DFT results

* Zn3Cd3TeS2Se3(10-10) slab (P31m, no. 157), t_film = 6.3 Å: DFT (PBE) surface energy per unit area 0.27 J m-2
* Pb6Sn4Se3STe6 (C2): DFT (PBEsol) crystallographic density Dx 7.556 g/cm³, mean NN distance 3.040 Å, a-axis length 7.641 Å, unit cell dimension b 22.04 Å, c lattice constant 7.638 Å, lattice angle β of the conventional cell 109.9 °
* ZrHf2CN2 (P-3m1, no. 164), C_{N}⁰, periodic cell with 24 atoms: revPBE mean density of states in a window of roughly ±0.4 eV centred on EF 0.257 states/eV per atom
* Hf2CN(11-20) slab (R-3m, no. 166), t_film = 8.1 Å: DFT (PBEsol) work function 3.31 eV
* Al2RhRu (Pm, no. 6): SCAN (remark: doubtful) mean density of states in a window of roughly ±0.4 eV centred on EF 0.322 states/eV per atom
* CuAl7 (P2/m), neutral C interstitial, 32-atom cell, Al-rich: PW91 (remark: doubtful: it includes the strain energy of another functional's geometry) defect formation energy 1.47 eV
* BaTiO3 (Pm), Sr substituting for Ba, 1 in 6: DFT (PBEsol) energy of substitution -0.23 eV
* PbCdTe2 (R3m), sheet, 2 layers: PBE+D3(BJ) (remark: doubtful) ionisation energy 5.03 eV
* ZrHfSe4 (C2/m, no. 12), 2D sheet, 1 monolayer: DFT-LDA E_vac − E_CBM 5.40 eV
* 1T-PtSe2 (P-3m1), sheet, 1 layer: rev-vdW-DF2 ionisation energy 5.68 eV
* Sb2STe2 (R3m, no. 160), 2D sheet, 1 monolayer: r2SCAN+rVV10 theoretical lowest direct band-gap energy E_dir 0.976 eV
* ScAuO2 (R-3m, no. 166): DFT (PBEsol) a-axis length 3.221 Å, c lattice constant 18.16 Å
* β-trisilicon tetranitride(0001) slab, t_film = 4.4 Å: HSE06@PBE theoretical bandgap energy 2.67 eV [lab value: bulk Si3N4 (amorphous): band gap = 5.0 eV (298 K)]
* GaAlO3 (R-3), (0001) surface, 8.9 Å film: WC (remark: doubtful: it includes the strain energy of another functional's geometry) surface energy per unit area 1.17 J m-2
* CuAuO4F2 (C2, no. 5), 2D sheet, 2-layer slab: PBE+D3(BJ) E_vac − E_CBM 6.00 eV
* In2PSb (P-4m2, no. 115), Sb_{i}⁰, periodic cell with 32 atoms: DFT (r2SCAN) (remark: doubtful) net μ_spin per cell 1 Bohr magnetons
* AlGa2As3 (Cm, no. 8): DFT (PBEsol) theoretical largest energy gap near the Fermi level 0.862 eV, theoretical occupied-unoccupied gap 0.862 eV
* calcium diantimonide (Cmcm, no. 63): DFT (PBE) mean density of states in a window of roughly ±0.2 eV centred on EF 0.282 states/eV per atom
* rock-salt PbSe (Fm-3m), Sn substituting for Pb, 1 in 16: DFT (PBEsol) (remark: doubtful) energy of substitution 0.22 eV
* Al2PAs (R3m, no. 160), V_{P}⁰, periodic cell with 28 atoms: PBE+D3 net μ_spin per cell 1 Bohr magnetons, maximum local spin moment 0.232 Bohr magnetons
* anhydrite (CaSO4) (Cmcm), (100) surface, 7.0 Å film: DFT (PBEsol) ionisation energy 7.51 eV
* InScYN3(110) slab (I4mm, no. 107), t_film = 9.4 Å: r2SCAN+rVV10 E_vac − E_CBM 2.59 eV
* Mo4S3Te5 (Cm), neutral Te vacancy (site 2 of 5), 24-atom cell: DFT-LDA theoretical occupied-unoccupied gap 0.021 eV
* MoW2Ge2Si4 (Cm, no. 8), Ga_{Si} (next to 2 Ge, 3 Mo, 3 Si and 2 W), site fraction 1/12: vdW-DF-cx mean density of states in a window of roughly ±0.4 eV centred on EF 0.198 states/eV per atom
* Rh3Li2NaO6 (C2/m, no. 12): hybrid DFT (HSE06) theoretical bandgap energy 3.21 eV
* RbCsH4P2O8 (Pm, no. 6): DFT (PBE) formation energy from the elements -1.82 eV per atom
* AlGaAs2 (Pmn2_1, no. 31), Sn_{Ga}, site fraction 1/8: DFT (PBE) (remark: doubtful) energy of substitution 1.41 eV
* Ni3PtFe2(110) slab (P4/mmm, no. 123), t_film = 7.3 Å: WC mean density of states in a window of roughly ±0.2 eV centred on EF 1.094 states/eV per atom, spin polarization ratio near the Fermi energy -65.69 %, maximum local spin moment 3.071 Bohr magnetons
* Ga2InSb2As (P3m1, no. 156): DFT (PBEsol) a-axis length 4.316 Å, c lattice constant 10.63 Å, crystallographic density Dx 5.543 g/cm³, mean NN distance 2.618 Å, shortest interatomic distance 2.586 Å
* Sc2LuN3(010) slab (Immm, no. 71), t_film = 4.6 Å: DFT (PBE) E_vac − E_CBM 2.67 eV
* Ga2In3Sb5(100) slab (C2, no. 5), t_film = 15.1 Å: DFT (PBEsol) E_vac − E_CBM 4.19 eV
* NaCuSe (P4/nmm), neutral Xe interstitial, 24-atom cell: hybrid DFT (HSE06) theoretical largest energy gap near the Fermi level 0.767 eV, theoretical occupied-unoccupied gap 0.767 eV